First-principles data

| Compound | Case | Theory | Remark | Result |
|---|---|---|---|---|
| anatase TiO2 (I41/amd) with F on 3.12% of the O sites (1.8×10²¹ cm⁻³) | periodic array of neutral dopants, at the undoped r2SCAN lattice, no spin-orbit coupling | LAK on r2SCAN geometries | not checked against measurements | Fermi level above the conduction band edge (undoped host with as many electrons in jellium) 0.438 eV |
| tin-doped BP (F-43m) with a dopant concentration of 6.7×10²⁰ atoms/cm³ (1.56% of the boron replaced) | periodically doped with neutral impurities, r2SCAN cell parameters from before doping, excluding SOC | TASK on r2SCAN geometries | not checked against measurements | Fermi level above the conduction band edge 0.172 eV |
| R3m InGaZnO4 with Hf substituted for 4% of the In atoms (4.9×10²⁰ cm⁻³) | Ga and Zn on distinct layers, neutral supercell dopants, host r2SCAN lattice constants, 3m site symmetry, SOC neglected | r²SCAN | not checked against measurements; another form is close in energy, and other methods may prefer it | Fermi level above the conduction band edge 0.776 eV |
| InAlP2 (P-4m2) with Si on 12.5% of the Al sites (1.4×10²¹ cm⁻³) | ordered alloy, periodic array of neutral dopants, at the undoped r2SCAN lattice, no spin-orbit coupling | HSE06 on r2SCAN geometries | not checked against measurements; the Fermi level is uncertain; the sampled k-points may miss some valleys | Fermi level above the conduction band edge 0.355 eV |
| InN:C (P6₃mc) with [C] = 8.9×10²⁰ cm⁻³ (2.78% of In sites) | neutral dopant superlattice, lattice fixed at the undoped r2SCAN value, Cs site, without SOC | LAK on r2SCAN geometries | not checked against measurements | Fermi level above the conduction band edge (undoped host with as many electrons in jellium) 1.523 eV |
| In2O3 (Ia-3) with Br on 2.08% of the O sites (9.5×10²⁰ cm⁻³) | periodic array of neutral dopants, at the undoped r2SCAN lattice, no spin-orbit coupling | TASK on r2SCAN geometries | not checked against measurements | Fermi level above the conduction band edge 1.109 eV |
| cubic ZnS (F-43m) with I/(I+S) = 6.25% (1.6×10²¹ cm⁻³) | periodically doped with neutral impurities, r2SCAN cell parameters from before doping, excluding SOC | r²SCAN | not checked against measurements | Fermi level above the conduction band edge (undoped host with as many electrons in rigid bands) 1.178 eV; density of states at the Fermi level (undoped host with as many electrons in rigid bands) 8.2e+21 per eV per cm³ |
| wurtzite-phase CdSe (P6_3mc) with an Ga concentration of 4.9×10²⁰ cm⁻³ (2.78% of the Cd sites) | neutral dopants in a periodic supercell, lattice constants fixed at the undoped r2SCAN+rVV10 values, without SOC | TASK on r2SCAN geometries | not checked against measurements | Fermi level above the conduction band edge (undoped host with as many electrons in rigid bands) 0.955 eV; density of states at the Fermi level (undoped host with as many electrons in rigid bands) 1.1e+21 per eV per cm³ |
| iodine-doped CdTe (F-43m) with a dopant concentration of 9.0×10²⁰ atoms/cm³ (6.25% of the tellurium replaced) | neutral dopants in a periodic supercell, lattice constants fixed at the undoped r2SCAN+rVV10 values, without SOC | HSE06 on r2SCAN geometries | not checked against measurements; the sampled k-points may miss some valleys | Fermi level above the conduction band edge 1.216 eV |
| MgZnO2 (Pmc21) with Al on 6.25% of the Zn sites (1.3×10²¹ cm⁻³) | ordered alloy, periodic array of neutral dopants, at the undoped r2SCAN lattice, no spin-orbit coupling | TASK on r2SCAN geometries | not checked against measurements | Fermi level above the conduction band edge 1.021 eV |
| Se-site-doped 2H-MoSe2 (P63/mmc) with an atomic ratio I/(Se + I) of 1% (3.2×10²⁰ cm⁻³) | layered bulk, neutral dopants in a periodic supercell, undoped r2SCAN+rVV10 lattice parameters, without SOC | r2SCAN on r2SCAN+rVV10 geometries | not checked against measurements | Fermi level above the conduction band edge (undoped host with as many electrons in rigid bands) 0.083 eV; density of states at the Fermi level (undoped host with as many electrons in rigid bands) 6.1e+21 per eV per cm³ |
| Mo-site-doped 2H-MoS2 (P63/mmc) with an atomic ratio Re/(Mo + Re) of 4.17% (7.7×10²⁰ cm⁻³) | layered bulk, neutral dopants in a periodic supercell, undoped r2SCAN+rVV10 lattice parameters, without SOC | LAK on r2SCAN+rVV10 geometries | not checked against measurements | Fermi level above the conduction band edge (undoped host with as many electrons in rigid bands) 0.092 eV; density of states at the Fermi level (undoped host with as many electrons in rigid bands) 1.4e+22 per eV per cm³ |